monoclinic Sn$_{3}$Zn$_{4}$SiP$_{8}$ in C2, No. 5, +1.2% biaxial strain parallel to (001) / DFT-PBEsol / hole eff. mass (directional harmonic avg.): 0.177 m0 / energy difference ΔE with respect to the unstrained lattice: 2.906 meV/atom / direction-averaged in-plane stress σ$_{ip}$ (positive for tension): 1.873 GPa
dry ice (carbon dioxide), +1.5% uniaxial strain parallel to [110] / rev-vdW-DF2 (remark: doubtful) / hole eff. mass (directional harmonic avg.): 4.521 m0
SeS in P1 / rev-vdW-DF2 (remark: doubtful: it relaxed to a cell whose proportions differ from the given one's by over 8%) / hole eff. mass (directional harmonic avg.): 0.438 m0
cubic PbMg$_{6}$O$_{8}$ in Fm$\bar{3}$m, No. 225 / DFT (LDA) (remark: doubtful) / hole eff. mass (directional harmonic avg.): 1.380 m0
triclinic C$_{22}$H$_{24}$Se$_{4}$ in P$\bar{1}$, No. 2, lattice fixed to that of C$_{22}$H$_{24}$S$_{4}$ / rVV10 / hole eff. mass (directional harmonic avg.): 1.800 m0
cubic SrBaKO$_{6}$At in F$\bar{4}$3m, No. 216 / DFT-PBEsol (remark: doubtful) / hole eff. mass (directional harmonic avg.): 1.964 m0
monoclinic SnLi$_{2}$GeS$_{4}$ in Cm, No. 8 / DFT-r2SCAN (remark: doubtful) / hole eff. mass (directional harmonic avg.): 0.675 m0
orthorhombic cadmium diphosphide / optB88-vdW / hole eff. mass (directional harmonic avg.): 0.539 m0
CaZnAsI in R-3m, +3.6% shear strain between [1-100] and [0001] / r²SCAN+D4 / hole eff. mass (directional harmonic avg.): 0.319 m0
trigonal Zn$_{2}$HgPbSe$_{4}$ in P3m1, No. 156 / TASK / hole eff. mass (directional harmonic avg.): 0.717 m0
Cs2HgSe2 in C2/m, on the lattice of Cs2HgPo2 / DFT-PBEsol (remark: doubtful: a control may not isolate what it is meant to, or may not be quite as described) / hole eff. mass (directional harmonic avg.): 1.837 m0
trigonal strontium arsenide (Sr$_{3}$As$_{2}$) in P$\bar{3}$m1, No. 164 / DFT-PBEsol / hole eff. mass (directional harmonic avg.): 0.256 m0
Sr2MgH6 in P-3m1 / DFT-HSE06 (remark: doubtful) / hole eff. mass (directional harmonic avg.): 0.846 m0
CH3Br in P21/c / PBEsol+D3(BJ) / hole eff. mass (directional harmonic avg.): 2.563 m0
tetragonal MoW$_{3}$O$_{12}$ in I4mm, No. 107 / DFT-HSE06 (remark: doubtful) / hole eff. mass (directional harmonic avg.): 1.516 m0
triclinic C$_{12}$H$_{16}$NiO$_{2}$S$_{8}$ in P$\bar{1}$, No. 2 / DFT (LDA) (remark: doubtful) / hole eff. mass (directional harmonic avg.): 1.495 m0